Computed values

crystal; case; functional; remark; electric quadrupole coupling constant C_Q of the O-17 nucleus [MHz]
amorphous In-Ga oxide (In:Ga = 1:2); "O atom (bonded to 3 Ga; 2.71 Å from the defect) at an O vacancy holding one H (charge -1; as H on metal; the missing O was bonded to 4 Ga; nearest metals Ga at 1.7 Å, Ga at 2.0 Å, Ga at 2.2 Å, Ga at 2.2 Å and Ga at 3.3 Å)"; HSE06 on r²SCAN geometries; "such values missed their lab check; a learned potential made the glass; it may ionize in a larger cell; metals trap two of the electrons, and in HSE06 such forms are almost never as stable as charge +1"; 6.75
amorphous In-Ga-Zn oxide (In:Ga:Zn = 2:2:1); O atom (bonded to 1 In and 2 Ga at 1.82 to 2.31 Å), defect-free, quenched sample 2; HSE06 on r²SCAN geometries; "such values missed their lab check; a learned potential made the glass; the sign means little, as η is near 1"; 3.86
amorphous indium gallium zinc oxide with an atomic ratio of In:Ga:Zn = 4:2:3; "O atom (bonded to 3 In and 1 Zn; 3.31 Å from the defect) at an O vacancy (charge 0; the missing O was bonded to 4 In; nearest metals In at 2.2 Å, In at 2.2 Å, In at 2.4 Å, In at 2.4 Å and In at 3.1 Å)"; HSE06 on r²SCAN geometries; "such values missed their lab check; a learned potential made the glass"; 2.47
amorphous In-Ga-Zn oxide (In:Ga:Zn = 2:1:1); "O atom (bonded to 1 In, 1 Ga and 2 Zn; 3.26 Å from the defect) at an O vacancy (charge 0; the missing O was bonded to 2 In and 2 Zn; nearest metals Zn at 1.6 Å, In at 1.9 Å, In at 2.2 Å, Zn at 2.4 Å and In at 3.5 Å)"; HSE06 on r²SCAN geometries; "such values missed their lab check; a learned potential made the glass"; -1.49